First-principles data

Within r2SCAN, As replacing Al in alpha-Al2O3 in R-3c, no. 167 (net spin 1 μB at charge +1 and 0 μB at charge 0) (remark: one charge is never the lowest (negative U); such values missed their lab check) is found to have an emission width at 0 K (electron capture at charge +1) of 0.83 eV and an emission width at 0 K (hole capture at charge 0) of 0.71 eV.